{"formula": "gaseous VCl3(NCO)", "case": "name: trichloro(isocyanato)vanadium", "xc": "binary-encounter-Bethe (BEB) theory on Hartree-Fock orbitals with an ωB97M-V threshold", "remark": "not checked against measurements; Hartree-Fock's electronic state may differ from DFT's", "electron-impact TICS at 10 eV [Å²]": 0.0266, "electron-impact TICS at 12 eV [Å²]": 0.165, "electron-impact TICS at 15 eV [Å²]": 1.06, "electron-impact TICS at 20 eV [Å²]": 4.32, "electron-impact TICS at 30 eV [Å²]": 9.27, "electron-impact TICS at 50 eV [Å²]": 13.7}
{"formula": "monoclinic gallium(III) oxide", "case": "antimony-for-gallium substitution, octahedral Ga position, charge q = 0, defect density 1e20 cm⁻³, cell setting with b < c < a", "xc": "PBEsol (partly with r2SCAN force constants) + T-matrix and Boltzmann transport", "remark": "the same calculation in r2SCAN missed its lab check", "lattice thermal conductivity along the a axis at 300 K [W m-1 K-1]": 9.31, "b-axis lattice thermal conductivity κ_lat at 300 K [W m-1 K-1]": 15.8, "phonon thermal conductivity normal to the (001) plane at 300 K [W m-1 K-1]": 12.4}
{"formula": "Al-doped SiGe (F-43m, 7.3×10²⁰ cm⁻³, 3.12% of Ge sites substituted)", "case": "ordered alloy, periodically repeated neutral dopants, lattice constants fixed at the undoped r2SCAN values, no SOC", "xc": "TASK on r2SCAN geometries", "remark": "not checked against measurements", "undoped-host L-valley offset EL − Ec [eV]": 0.541, "doping-induced shift of the L valley relative to the conduction band edge [eV]": 0.028}
{"formula": "aqueous cleavage of the Ga-N bond of [Ga(OH)3-NH2]⁻ (a cluster model of GaN in an alkali) by acid hydrolysis with H3O⁺", "case": "3 extra explicit H2O, [etchant] = 1 M, hydrolysis pathway", "xc": "r2SCAN-D4/SMD//B3LYP-D4", "remark": "this method missed its lab check; the change with temperature is unreliable; the metal has fewer neighbors than in many solids, so may react far more easily than its film; the metal may hold too few waters; ωB97M-V's barriers on metals are below measured ones", "log10 of the Eyring rate constant per bond (s⁻¹) at 80 °C and 1 M etchant": 7.4, "log10 of the Eyring rate constant per bond (s⁻¹) at 160 °C and 1 M etchant": 8.5}